## AuPt (P4/mmm)
WC results
density of states within about 0.2 eV of the Fermi level: 0.803 states/eV per atom
mean Fermi velocity: 5.019 10⁵ m/s

## LiAg2Ga (#225)
DFT-LDA results
density of states within about 0.2 eV of the Fermi level: 0.258 states/eV per atom
mean Fermi velocity: 12.56 10⁵ m/s

## WTi3Si4 (#25), at 4 GPa
DFT-LDA results
density of states within about 0.2 eV of the Fermi level: 0.504 states/eV per atom

## ordered Hf0.5Ti0.5N (#160)
DFT (PBE) results
density of states within about 0.2 eV of the Fermi level: 0.379 states/eV per atom
mean Fermi velocity: 4.820 10⁵ m/s

## PbSb2P2I2 (#160)
LAK results
density of states within about 0.2 eV of the Fermi level: 0.542 states/eV per atom

## ZrMoN2 (R-3m)
r2SCAN meta-GGA results
density of states within about 0.2 eV of the Fermi level: 0.497 states/eV per atom
mean Fermi velocity: 4.919 10⁵ m/s

## ordered Ge0.25Si0.75C (#25), at 4 GPa
r²SCAN+rVV10 results
density of states within about 0.2 eV of the Fermi level: 0.177 states/eV per atom

## delta-TiH2, ε_biax = -0.75% in the (110) plane
DFT (PBEsol) results
density of states within about 0.2 eV of the Fermi level: 0.552 states/eV per atom
mean Fermi velocity: 1.941 10⁵ m/s
mean in-plane stress, positive in tension: -0.375 GPa